{"compound": "Sr2BiV3O11", "space_group": "P-1", "system": "interstitial H", "method": "r2SCAN with HSE06 band edges", "zero-phonon line (ZPL) for hole capture at q = 0 [eV]": 2.81, "Franck-Condon shift dFC for capture of a hole by a center of charge 0 [eV]": 1.09, "average phonon energy for hole capture in charge state 0 [meV]": 83, "lower-bound estimate of the Huang–Rhys parameter S for hole trapping in charge state 0": 13.1, "ΔEb (classical, nonradiative hole capture, q = 0) [eV]": 0.68, "peak emission energy Eem for hole capture at charge 0 (if radiative) [eV]": 1.72}
{"compound": "cubic SnCa6O8", "space_group": "Fm-3m, #225", "system": "lithium replacing calcium (LiCa)", "method": "r2SCAN with HSE06 band edges", "zero-phonon line for electron capture in charge state 0 [eV]": 3.81, "lattice reorganization energy λ (e⁻ capture, initial q = 0) [eV]": 0.91, "⟨ħω⟩ (e⁻ capture, initial q = 0) [meV]": 53, "Huang–Rhys factor (lower bound) for electron capture in the 0 charge state": 17.2, "classical electron capture barrier for charge state 0 [eV]": 2.31, "photoluminescence peak energy for radiative recombination of a conduction-band electron with the defect in charge state 0 [eV]": 2.90}
{"compound": "rhombohedral dibismuth triselenide", "space_group": "R-3m, #166", "system": "tin replacing bismuth (SnBi)", "method": "r2SCAN+rVV10 with HSE06 band edges", "remark": "further charges may be stable", "zero-phonon line (ZPL) for hole capture at q = -1 [eV]": 0.50, "Franck-Condon shift dFC for capture of a hole by a center of charge -1 [eV]": 0.22, "average phonon energy for hole capture in charge state -1 [meV]": 15, "lower-bound estimate of the Huang–Rhys parameter S for hole trapping in charge state -1": 15.1, "ΔEb (classical, nonradiative hole capture, q = -1) [eV]": 0.09, "peak emission energy Eem for hole capture at charge -1 (if radiative) [eV]": 0.28}
{"compound": "rhombohedral TbLiSe2", "space_group": "R-3m, #166", "system": "terbium vacancy (VTb)", "method": "r2SCAN with HSE06 band edges", "remark": "further charges may be stable", "zero-phonon line for electron capture in charge state +1 [eV]": 1.25, "lattice reorganization energy λ (e⁻ capture, initial q = +1) [eV]": 1.19, "⟨ħω⟩ (e⁻ capture, initial q = +1) [meV]": 13, "Huang–Rhys factor (lower bound) for electron capture in the +1 charge state": 94.7, "classical electron capture barrier for charge state +1 [eV]": 0.00}
{"compound": "β-trisilicon tetranitride", "system": "zinc replacing silicon (ZnSi)", "method": "hybrid DFT (HSE06)", "remark": "further charges may be stable", "zero-phonon line for electron capture in charge state -1 [eV]": 4.22, "lattice reorganization energy λ (e⁻ capture, initial q = -1) [eV]": 0.84, "⟨ħω⟩ (e⁻ capture, initial q = -1) [meV]": 93, "Huang–Rhys factor (lower bound) for electron capture in the -1 charge state": 9.1, "classical electron capture barrier for charge state -1 [eV]": 3.41, "photoluminescence peak energy for radiative recombination of a conduction-band electron with the defect in charge state -1 [eV]": 3.38}
{"compound": "tetragonal ordered Cd0.5Zn0.5Se", "space_group": "P-4m2, #115", "system": "antisite selenium on the cadmium sublattice (SeCd)", "method": "r2SCAN+rVV10 with HSE06 band edges", "remark": "further charges may be stable", "zero-phonon line for electron capture in charge state +1 [eV]": 1.38, "lattice reorganization energy λ (e⁻ capture, initial q = +1) [eV]": 0.55, "⟨ħω⟩ (e⁻ capture, initial q = +1) [meV]": 18, "classical electron capture barrier for charge state +1 [eV]": 0.31, "photoluminescence peak energy for radiative recombination of a conduction-band electron with the defect in charge state +1 [eV]": 0.83, "full width at half maximum of the emission band at 300 K for electron capture at charge +1 [eV]": 0.40}
{"compound": "cotunnite-type calcium dihydride", "space_group": "Pnma, #62", "system": "indium replacing calcium (InCa)", "method": "r2SCAN with HSE06 band edges", "remark": "further charges may be stable", "zero-phonon line (ZPL) for hole capture at q = -1 [eV]": 2.33, "Franck-Condon shift dFC for capture of a hole by a center of charge -1 [eV]": 0.79, "average phonon energy for hole capture in charge state -1 [meV]": 104, "lower-bound estimate of the Huang–Rhys parameter S for hole trapping in charge state -1": 7.6, "ΔEb (classical, nonradiative hole capture, q = -1) [eV]": 0.75, "peak emission energy Eem for hole capture at charge -1 (if radiative) [eV]": 1.54}
{"compound": "rock-salt calcium monosulfide", "space_group": "Fm-3m, #225", "system": "hydrogen at an interstitial site (H_i)", "method": "r2SCAN with HSE06 band edges", "zero-phonon line (ZPL) for hole capture at q = -1 [eV]": 1.80, "Franck-Condon shift dFC for capture of a hole by a center of charge -1 [eV]": 0.83, "average phonon energy for hole capture in charge state -1 [meV]": 31, "lower-bound estimate of the Huang–Rhys parameter S for hole trapping in charge state -1": 27.1, "ΔEb (classical, nonradiative hole capture, q = -1) [eV]": 0.28, "peak emission energy Eem for hole capture at charge -1 (if radiative) [eV]": 0.97}